Crystal & Space group & Method & Result \\
\hline
Rb2MoF6 & P-3m1 & r²SCAN+U & hull distance 0.0 meV atom⁻¹; ρ_calc 4.23 g/cm³ \\
Cu2O(AsO4) & Pnnm & DFT-r2SCAN & Cu 3d contribution to N(EF) in states per eV per Cu atom 0.67; As 4s contribution to N(EF) in states per eV per As atom 0.002; As 4p contribution to N(EF) in states per eV per As atom 0.018; O 2p contribution to N(EF) in states per eV per O atom 0.24 \\
MnGaGe & I4/mmm & DFT-r2SCAN & average Bader volume of Mn 11.9 Å³; average Bader volume of Ga 15.9 Å³; average Bader volume of Ge 19.7 Å³ \\
LiCl2 & P-1 & r²SCAN+rVV10 & average Bader charge of Li 0.91 e; average Bader charge of Cl -0.45 e \\